First-principles data

## Al3Ti [I4/mmm], randomly placed Al vacancies, D022 structure, 3.1 per 100 lattice sites, or 4% of the Al sites
PBEsol results
closest Ti···Ti contact: 3.75 Å
shortest Ti–Al distance: 2.66 Å
closest Al···Al contact: 2.67 Å

## TiSi [Pnma], randomly placed Ti vacancies, Ti-site fraction 12%, overall site fraction 6.2/100
PBEsol results
closest Ti···Ti contact: 3.05 Å
shortest Ti–Si distance: 2.46 Å
closest Si···Si contact: 2.29 Å

## TiSi2 [Cmcm], randomly placed Si atoms on Ti sites, Ti-site fraction 9%, overall site fraction 3.0/100
PBEsol results
remark: many defects may have changed form on relaxing
closest Ti···Ti contact: 3.17 Å
shortest Ti–Si distance: 2.48 Å
closest Si···Si contact: 2.28 Å